HSE06 predicts that Ge on Si's site next to interstitial H in α-quartz SiO2 (P3221) (charge 0, spin 1/2, about C1 symmetry, nucleus: O with 2 Si at 1.61 to 1.62 Å, 3.25 Å from the atom with the most spin) (remark: this charge is never the stable one) has a ¹⁷O principal hyperfine coupling constant (smallest in magnitude) of -5.51 MHz, an oxygen-17 hyperfine interaction tensor eigenvalue with the middle absolute value of -5.54 MHz, an oxygen-17 hyperfine interaction tensor eigenvalue farthest from zero of -9.64 MHz and a core spin-polarisation contribution to A$_{iso}$(¹⁷O) of 0.78 MHz.
HSE06 predicts that interstitial C (C$_{i}$) in monoclinic HfO$_{2}$ (No. 14) (charge -1, spin 1/2, about C1 symmetry, nucleus: O with 3 Hf at 2.03 to 2.15 Å, 2.65 Å from the atom with the most spin) (remark: this charge is never the stable one) has a ¹⁷O principal hyperfine coupling constant (smallest in magnitude) of -8.44 MHz, an oxygen-17 hyperfine interaction tensor eigenvalue with the middle absolute value of -8.57 MHz, an oxygen-17 hyperfine interaction tensor eigenvalue farthest from zero of -26.3 MHz and a core spin-polarisation contribution to A$_{iso}$(¹⁷O) of 4.72 MHz.
HSE06 predicts that a Ga monovacancy neighboring a Hf-on-In substitution (V$_{Ga}$–Hf$_{In}$) in InGaZnO$_{4}$ (No. 10) (Ga and Zn ordered in rows, charge -1, spin 1/2, on the In site with 6 O at a mean 2.19 Å, about C1 symmetry, nucleus: O with 2 Ga at 1.89 to 1.91 Å and 1 Zn at 2.00 Å, 2.59 Å from the atom with the most spin) has a ¹⁷O principal hyperfine coupling constant (smallest in magnitude) of -0.18 MHz, an oxygen-17 hyperfine interaction tensor eigenvalue with the middle absolute value of -0.47 MHz, an oxygen-17 hyperfine interaction tensor eigenvalue farthest from zero of -21.1 MHz and a core spin-polarisation contribution to A$_{iso}$(¹⁷O) of 5.35 MHz.
HSE06 gives an Al monovacancy neighboring a C-on-Al substitution (V$_{Al}$–C$_{Al}$) in α-Al$_{2}$O$_{3}$ (charge +2, spin 2, about C1 symmetry, nucleus: O with 3 Al at 1.89 to 1.98 Å, with the most spin, mean of 2 alike) (remark: the ground state is unsure) a ¹⁷O principal hyperfine coupling constant (smallest in magnitude) of 16.6 MHz, an oxygen-17 hyperfine interaction tensor eigenvalue with the middle absolute value of 17.4 MHz, an oxygen-17 hyperfine interaction tensor eigenvalue farthest from zero of -73.8 MHz and a core spin-polarisation contribution to A$_{iso}$(¹⁷O) of 25.7 MHz.
HSE06 predicts that a Si-on-Hf antisite (Si$_{Hf}$) in hafnon (HfSiO$_{4}$) (charge +1, spin 1/2, about C1 symmetry, nucleus: O with 1 Si at 1.67 Å and 1 Hf at 2.15 Å, with the most spin) (remark: a lower, rearranged state exists) has a ¹⁷O principal hyperfine coupling constant (smallest in magnitude) of 64.1 MHz, an oxygen-17 hyperfine interaction tensor eigenvalue with the middle absolute value of 65.2 MHz, an oxygen-17 hyperfine interaction tensor eigenvalue farthest from zero of -282 MHz and a core spin-polarisation contribution to A$_{iso}$(¹⁷O) of 97.3 MHz.
HSE06 predicts that a La-on-Zr substitution (La$_{Zr}$) in ordered Hf$_{0.5}$Zr$_{0.5}$O$_{2}$ (No. 7) (polar orthorhombic phase, Hf and Zr in alternate (001) planes, charge +1, spin 1, about C1 symmetry, nucleus: O with 2 Zr at 2.15 to 2.22 Å, 1 Hf at 2.23 Å and 1 O at 2.31 Å, with the most spin) (remark: a lower, rearranged state exists; the defect's images may have set the spin's place) has a ¹⁷O principal hyperfine coupling constant (smallest in magnitude) of 18.8 MHz, an oxygen-17 hyperfine interaction tensor eigenvalue with the middle absolute value of 19.5 MHz, an oxygen-17 hyperfine interaction tensor eigenvalue farthest from zero of -123 MHz and a core spin-polarisation contribution to A$_{iso}$(¹⁷O) of 40.7 MHz.
HSE06 gives a titanium–oxygen divacancy (V$_{Ti}$–V$_{O}$) in tetragonal SrTiO$_{3}$ (No. 140) (charge -1, spin 1/2, on the O site with 4 Sr and 2 Ti at a mean 2.49 Å, about C1 symmetry, nucleus: O with 1 Ti at 2.00 Å and 4 Sr at 2.49 to 3.06 Å, with the most spin) (remark: this charge is never the stable one; some of the distortion may be the host's own) a ¹⁷O principal hyperfine coupling constant (smallest in magnitude) of 76.3 MHz, an oxygen-17 hyperfine interaction tensor eigenvalue with the middle absolute value of 76.6 MHz, an oxygen-17 hyperfine interaction tensor eigenvalue farthest from zero of -266 MHz and a core spin-polarisation contribution to A$_{iso}$(¹⁷O) of 99.0 MHz.
HSE06 gives a vanadium-on-Zn substitution in ZnO (charge +2, spin 1/2, about Cs symmetry, nucleus: O with 1 V at 1.80 Å and 3 Zn at 2.10 to 2.17 Å, 1.8 Å from the atom with the most spin) a ¹⁷O principal hyperfine coupling constant (smallest in magnitude) of -7.08 MHz, an oxygen-17 hyperfine interaction tensor eigenvalue with the middle absolute value of 7.87 MHz, an oxygen-17 hyperfine interaction tensor eigenvalue farthest from zero of 9.77 MHz and a core spin-polarisation contribution to A$_{iso}$(¹⁷O) of -1.07 MHz.
HSE06 predicts that a vacancy of N next to a vacancy of Si in Si2N2O (Cmc21) (charge 0, spin 1/2, about C1 symmetry, nucleus: O with 2 Si at 1.66 Å, 3.0 Å from the atom with the most spin) has a ¹⁷O principal hyperfine coupling constant (smallest in magnitude) of -5.61 MHz, an oxygen-17 hyperfine interaction tensor eigenvalue with the middle absolute value of -5.62 MHz, an oxygen-17 hyperfine interaction tensor eigenvalue farthest from zero of -10.9 MHz and a core spin-polarisation contribution to A$_{iso}$(¹⁷O) of 1.10 MHz.
HSE06 gives N on O's site next to Si on In's site in bixbyite In2O3 (Ia-3) (charge +3, spin 1/2, on the In site with 6 O at a mean 2.19 Å, about C1 symmetry, nucleus: O with 1 Si at 1.82 Å and 3 In at 2.20 to 2.33 Å, 2.7 Å from the atom with the most spin) a ¹⁷O principal hyperfine coupling constant (smallest in magnitude) of -6.46 MHz, an oxygen-17 hyperfine interaction tensor eigenvalue with the middle absolute value of -6.54 MHz, an oxygen-17 hyperfine interaction tensor eigenvalue farthest from zero of -19.6 MHz and a core spin-polarisation contribution to A$_{iso}$(¹⁷O) of 3.36 MHz.
HSE06 predicts that a N-on-O substitution (N$_{O}$) in monoclinic ZrO$_{2}$ (charge +2, spin 1/2, on the O site with 3 Zr at a mean 2.09 Å, about C1 symmetry, nucleus: O with 3 Zr at 2.07 to 2.18 Å, 2.63 Å from the atom with the most spin) has a ¹⁷O principal hyperfine coupling constant (smallest in magnitude) of 0.11 MHz, an oxygen-17 hyperfine interaction tensor eigenvalue with the middle absolute value of -0.30 MHz, an oxygen-17 hyperfine interaction tensor eigenvalue farthest from zero of -14.4 MHz and a core spin-polarisation contribution to A$_{iso}$(¹⁷O) of 3.82 MHz.